Ga5AlP5As in Cm / GFN1-xTB (tight binding) / elastic Debye temperature 338.5 K